DFT results

Experiment gives SiC (P63mc) a formation enthalpy of -66.6 kJ/mol (4H). Calculations on 4H-SiC (P63mc) (started as P63mc (form 1)) with DFT-PBEsol yield a ΔH_f of -0.3 eV atom⁻¹.